We ran RPBE//rev-vdW-DF2 on cyclo-C(CCH)CHCHCHCH adsorbed on Mo(110) (remark: the same calculation in rev-vdW-DF2 missed its lab check) and found that its energy of formation from CH$_{4}$(g) and H$_{2}$(g) is 7.60 eV.